Formula; Space group; Method; Result; experimental value
LaZnGe; P63/mmc; DFT-PBE; "density 6.55 g cm⁻³; crystal binding energy relative to isolated atoms 3.73 eV atom⁻¹; electronic density of states at the Fermi level N(EF) 0.34 per eV per atom"; -
K2TiBr6; No. 225; DFT-r2SCAN; "density 3.55 g cm⁻³; ΔE vs. competing phases -20 meV per atom; crystal binding energy relative to isolated atoms 3.26 eV atom⁻¹"; -
Pt4Sn7Sb6; No. 146; DFT-PBE; "density 8.91 g cm⁻³; ΔE vs. competing phases -8 meV per atom; crystal binding energy relative to isolated atoms 3.89 eV atom⁻¹; electronic density of states at the Fermi level N(EF) 0.095 per eV per atom"; -
(C2H10N2)(Br2)Br2; C2/m; r2SCAN+rVV10; "density 2.67 g cm⁻³; ΔE vs. competing phases 88 meV per atom; crystal binding energy relative to isolated atoms 3.39 eV atom⁻¹"; -
Cs2BiBS4; No. 12; DFT-r2SCAN; "density 4.23 g cm⁻³; ΔE vs. competing phases 20 meV per atom; crystal binding energy relative to isolated atoms 3.66 eV atom⁻¹"; -
Na2RaSiO4; I-42m; DFT-PBEsol; density 5.21 g cm⁻³; -
Rb2Mn5Te6; No. 44; DFT-PBE; "density 4.54 g cm⁻³; ΔE vs. competing phases 32 meV per atom; crystal binding energy relative to isolated atoms 3.17 eV atom⁻¹"; -
MnSnF6; No. 225; r2SCAN+U; "density 3.54 g cm⁻³; ΔE vs. competing phases 11 meV per atom"; MnSnF6 (LiSbF6 type, R-3): density = 3.99 g/cm³ (from X-ray cell)